Simulation summary

RPBE//r2SCAN+rVV10 gives the reaction NH3(g) + CH3* → NH2* + CH4(g) (exchange with a surface group; the molecule's H atom bonds to the surface group's C atom, and the rest of the molecule stays on the surface) at a surface Ga atom on biaxially strained GaN(10$\bar{1}$0) (−1.5% in plane, otherwise clean) (a neighbouring N bears H, 1.28 nm² cell) (remark: not checked against measurements; a higher saddle may lie on the way; the barrier may be largely the molecule's release from another site; the saddle covers only a later part of the step) an activation barrier (from the adsorbed state) of 1.48 eV and a transition-state energy (relative to the separated reactants) of 0.46 eV. r2SCAN+rVV10 gives the reaction Si-H + HBr → Si-Br + H2 of one molecule with one Si-H bond in amorphous SiC:H dielectric whose H atomic fraction is 42% (represented by Si$_{40}$C$_{44}$H$_{60}$) (lowest found in a search over such bonds) (remark: this method missed its lab check on reaction energies; the glass is a bond-switching model) a reaction energy (from the free gas and the empty glass, with the by-product removed to the gas, negative if favourable) of -1.07 eV. r2SCAN+rVV10//rev-vdW-DF2 predicts that the reaction Mo(N(CH3)2)4* + H* → Mo(N(CH3)2)3* + HN(CH3)2* on Mo/Si-terminated tetragonal MoSi2(110) (remark: the same calculation in rev-vdW-DF2 missed its lab check; the saddle is only one stage's, and another may be higher; DFT didn't follow the whole path) has an activation barrier from the separately adsorbed reactants of 1.28 eV. HSE06 predicts that an Y substitutional on Zr complexed with a C substitutional on O (YZr–CO) in HZO (HfZrO$_{4}$) in Pc (polar orthorhombic phase, Hf and Zr in alternate (001) planes, charge +2, spin 1/2, on the O site with 2 Hf and 2 Zr at a mean 2.19 Å, about C1 symmetry, nucleus: O with 1 Zr at 2.09 Å, 2 Hf at 2.11 to 2.29 Å and 1 Y at 2.35 Å, 2.77 Å from the atom with the most spin) has an isotropic ¹⁷O hyperfine coupling a of -13.7 MHz, an axial ¹⁷O hyperfine coupling b (A∥ = a + 2b) of -4.91 MHz, a quadrupole coupling eQVzz/h of ¹⁷O of -1.35 MHz, a field-gradient asymmetry η of 0.43, a net spin on the atom (in its Voronoi cell) of 0.034 electrons and a net s spin on the atom (in its PAW sphere) of 0.002 electrons. HISS gives an Br-treated OSi2≡Si dangling bond near the interface of the HfO$_{2}$/SiO$_{2}$ bilayer on Si(001) (0.5 Å into the Si from interface 4, the lower (001) face of Si against SiO2) (remark: one site in one model; the site was built around H, so may be tight; a lower structure may be missing; its depth differs with its charge; not checked against measurements) a binding energy (positive if bound) relative to a free Br atom (charge 0 before and after) of 3.73 eV, a binding energy (positive if bound) relative to a free Br atom (Fermi level at the VBM of Si) of 3.38 eV, a binding energy (positive if bound) relative to a free Br atom (Fermi level at mid-gap of Si) of 3.73 eV and a binding energy (positive if bound) relative to a free Br atom (Fermi level at the CBM of Si) of 3.73 eV. HSE06//r2SCAN+rVV10 predicts that hydroxylated monoclinic ZrO2(001), with 7.5 bridging OH per nm², after replacing 7.5 OH per nm² by Br (1.07 nm² cell) has a shift of the vacuum level from the unmodified surface (against the potential deep in the slab) of 0.92 eV. r2SCAN+rVV10 with HSE06 band edges predicts that an interstitial Ag atom (Ag$_{i}$) in wurtzite cadmium sulfide in P6$_{3}$mc (remark: a lower state may be missing) has a highest stable charge of 1 e and a lowest stable charge of 0.00 e. ωB97M-V//ωB97X-D3(BJ) gives the gas-phase abstraction step [Ir(EtCp)(CO)2] + OH → [Ir(cyclo[C(CH$_{2}$CH$_{2}$)CHCHCHCH])(CO)$_{2}$] + H$_{2}$O (remark: this method missed its lab check on activation energies) an activation enthalpy at 298 K (from separated reactants, doublet path) of -8.3 kJ/mol. B3LYP-D4/C-PCM with no outer waters gives the [Cu(C$_{2}$H$_{2}$N$_{3}$)(C$_{2}$H$_{3}$N$_{3}$)(H$_{2}$O)$_{3}$]⁺ cation in water (square pyramidal, doublet, ligand bound by 2 ring N, protonated at ring N; ligand, in any protonation state: 1,2,4-triazole) a shortest bond length from Cu to the ligand's ring N of 1.964 Å, a longest bond length from Cu to the ligand's ring N of 1.996 Å, a shortest bond length from Cu to water of 2.044 Å and a longest bond length from Cu to water of 2.291 Å. r2SCAN+rVV10 gives the reaction CH3(g) + H* → CH4(g) (abstraction by a radical) at a surface N adatom on H-covered AlN(0001)-2×2 with N adatoms (1.00 nm² cell) a Bader charge of the reacting N atom at the transition state of -1.83 e, a Bader charge of the reacting H atom at the transition state of 0.24 e and a Bader charge of the reacting C atom at the transition state of -0.10 e. PBE0-D3(BJ)/SMD//B3LYP-D4 predicts that the oxidation of the Si-Si bond in the silicon cluster model SiF$_{3}$-SiH$_{2}$F by H$_{2}$O$_{2}$ in aqueous solution (3 further explicit waters, etchant at 1 mol/L, multistep oxidation) (remark: this method missed its lab check) has a Gibbs energy barrier at 25 °C (largest rise from the reactants or any minimum reached first) of 26.6 kJ/mol and a log10 of the Eyring rate per bond in s⁻¹ (25 °C, 1 mol/L of etchant) of 8.1. r²SCAN predicts that an O atom (bonded to 4 In; 2.99 Å from the defect) at an O vacancy (charge 0; the missing O was bonded to 4 In; nearest metals In at 1.8 Å, In at 2.0 Å, In at 2.4 Å, In at 2.7 Å and In at 3.9 Å) in In-Ga-Zn oxide (amorphous, 10:1:1 metal atomic ratio) (remark: not checked against measurements; a learned potential made the glass; with the core hole its sign may differ) has an initial-state O 1s binding-energy shift (relative to its element's mean in the defect-free film) of 0.11 eV and an initial-state O 1s binding-energy shift (relative to the same atom without the defect) of 0.06 eV. PBEsol on HSE06 geometries predicts that an interstitial F atom complexed with a Ge vacancy (F$_{i}$–V$_{Ge}$) in diamond-cubic germanium in Fd$\bar{3}$m (at the measured lattice, charge -1, spin 1, about Cs symmetry, nucleus: F with 1 Ge at 1.81 Å, part of the defect, 2.73 Å from the atom with the most spin) (remark: the ground state is unsure; probably depends on the cell's size; not a gapped ground state in this method; in a test radical the isotropic part was over 25% off the all-electron value) has an isotropic ¹⁹F hyperfine coupling a of 45.2 MHz and an axial ¹⁹F hyperfine coupling b (A∥ = a + 2b) of -6.18 MHz. LDA on PBEsol geometries predicts that iodine atoms randomly occupying ruthenium lattice sites in ruthenium (Ru) in P6$_{3}$/mmc (6.2 per 100 lattice sites) has a density of states at the Fermi level of 0.88 states/(eV atom). binary-encounter-Bethe (BEB) theory on G0W0 levels//ωB97X-D3(BJ) gives gaseous GaMe2(iPr-amd) (name: (N,N'-diisopropylacetamidinato)dimethylgallium) (remark: this method missed its lab check) a peak total electron-impact ionization cross section of 37.0 Å². optB88-vdW//rev-vdW-DF2 predicts that the reaction TaBr5* → TaBr4* + Br* on Si-terminated TaSi2(10-12) precovered with 11.8 Si per nm² (1.53 nm² cell) (remark: the same calculation in rev-vdW-DF2 missed its lab check on clean surfaces' barriers; the clean surface was searched harder than the layer; the top lies below the separated reactants or products) has an energy of the transition state less that on the clean surface, both relative to the gas of 0.34 eV. r²SCAN gives an In atom (bonded to 5 O; 3.18 Å from the defect) at interstitial H (charge -1; as a hydroxyl; nearest metals Zn at 2.5 Å, Zn at 2.6 Å, In at 2.7 Å, In at 2.8 Å and In at 3.1 Å) in In-Ga-Zn oxide (amorphous, 1:3:6 metal atomic ratio) (remark: not checked against measurements; a learned potential made the glass; metals trap two of the electrons, and in HSE06 such forms are almost never as stable as charge +1; without the cell's charged background, about 0.2 eV higher per unit of positive charge; with the core hole its sign may differ) an initial-state In 1s binding-energy shift (relative to its element's mean in the defect-free film) of 0.25 eV and an initial-state In 1s binding-energy shift (relative to the same atom without the defect) of -0.03 eV. r2SCAN+rVV10 gives the reaction P-O + CH3OH → P-OCH3 + H-O of one molecule with one P-O bond in borophosphosilicate glass with a 3:2:14 molar ratio of boron to phosphorus to silicon (model composition Si$_{28}$B$_{6}$P$_{4}$O$_{75}$) (at one 1.57 Å bond picked as typical, with the attacked P bonded to 4 O, and the leaving O to 1 P and 1 Si at an angle of 163° to the bond) (remark: this method missed its lab check on reaction energies; the glass is a bond-switching model) a reaction energy (from the free gas and the empty glass, negative if favourable) of -0.02 eV. RPBE//rev-vdW-DF2 predicts that the reaction Rh(acac)(cod)* → Rh(CH3C(O)CHC(CH2)O)(cod)* + H* on Rh(211) precovered with 7.9 O per nm² (1.78 nm² cell, acac: acetylacetonate, cod: 1,5-cyclooctadiene) (remark: the clean surface was searched harder than the layer; it binds differently on the clean surface) has an energy of the transition state less that on the clean surface, both relative to the gas of 1.66 eV. HSE06 gives an interstitial H atom complexed with a Zn substitutional on Al (H$_{i}$–Zn$_{Al}$) in α-alumina (net spin 0 μB at charge 0 and 1 μB at charge -1, in a metastable form at charge 0) (remark: one charge is never the lowest (negative U); from an extrapolated curve; such values missed their lab check) a relaxation energy (charge -1, from the geometry of charge 0) of 3.62 eV. r²SCAN predicts that zirconium nitride (ZrN) in Fm$\bar{3}$m (under a constant hydrostatic tension of 2 GPa, in tension along [111], other stresses relaxed, stress and strain counted from the hydrostatic state) (remark: past the first instability in r2SCAN) has a strain enthalpy (at 35% tensile strain) of 1238.7 meV/atom, a strain enthalpy (at 37.5% tensile strain) of 1393.0 meV/atom, a strain enthalpy (at 40% tensile strain) of 1550.7 meV/atom, a strain enthalpy (at 42.5% tensile strain) of 1710.0 meV/atom, a strain enthalpy (at 45% tensile strain) of 1869.6 meV/atom and a strain enthalpy (at 47.5% tensile strain) of 2027.2 meV/atom. r2SCAN with semicore states gives an In atom (bonded to 5 O at 2.00 to 2.36 Å) in In-Ga-Zn oxide (amorphous, 2:1:1 metal atomic ratio) (defect-free, quenched sample 8) (remark: such values missed their lab check, which had only other elements; a learned potential made the glass) a quadrupole coupling C_Q of ¹¹⁵In of -227 MHz. rev-vdW-DF2 gives surface-bound CH$_{2}$NCH$_{2}$ on aluminum-terminated Ni$_{2}$Al$_{3}$(10$\bar{1}$1) (remark: this method missed its lab check) a formation energy (against CH4(g), NH3(g) and H2(g)) of 1.25 eV. r²SCAN gives vacancy-mediated migration of Ge in tantalum nitride (TaN) in P$\bar{6}$2m (on Ta's site, paired with a vacancy of Ta) (remark: not checked against measurements; may not be converged with the cell's size; a structure wasn't relaxed in its final electronic state) a solute-vacancy binding energy (positive if they attract) of -0.29 eV.